With r2SCAN, we obtain for Ca4Al2Si2O11 [C2] a density of 3.63 g/cm³, an energy above competing phases of 35 meV/atom and a cohesive energy of 6.23 eV/atom.
With r2SCAN, we obtain for orthorhombic MgGa<sub>2</sub>S<sub>4</sub> [Imma, No. 74] a density of 3.63 g/cm³, an energy above competing phases of 93 meV/atom and a cohesive energy of 3.72 eV/atom.
Calculations on tetragonal Ce<sub>2</sub>Cu<sub>2</sub>As<sub>3</sub>O [P4/nmm, No. 129] with r2SCAN yield a density of 7.44 g/cm³, an energy above competing phases of -2 meV/atom, a cohesive energy of 4.86 eV/atom and a states at Fermi level of 0.97 per eV per atom.
With r2SCAN, we obtain for hexagonal Ca<sub>9</sub>Si<sub>5</sub> [P6<sub>3</sub>/m, No. 176] a density of 2.19 g/cm³, an energy above competing phases of 51 meV/atom and a cohesive energy of 3.51 eV/atom.